Simulation summary

| Compound | System | Method | Remark | Result |
|---|---|---|---|---|
| free-standing ZrO$_{2}$ slab (parent phase: polar orthorhombic Pca21, orientation: (111), cation layers: 5) | polar axis c, 1×2 cell, with 1 × (OH⁻ added on the positive face and H⁺ added on the negative face) per 92 Å² cell | LDA on r2SCAN+rVV10 geometries | not checked against measurements | energy of the parent bulk crystal relative to the bulk monoclinic (P21/c) phase 40.1 meV per cation |
| diamond cubic silicon | C$_{i}$-Ge$_{Si}$ associate, charge -1, spin 1/2, about Cs symmetry, nucleus: Ge with 4 Si at 2.41 to 2.47 Å, part of the defect, 3.97 Å from the atom with the most spin | PBEsol on HSE06 geometries | the isotropic part lacks core polarization | a$_{iso}$(⁷³Ge) 0.02 MHz; anisotropic ⁷³Ge hyperfine coupling constant b (A∥ = a + 2b) 0.02 MHz |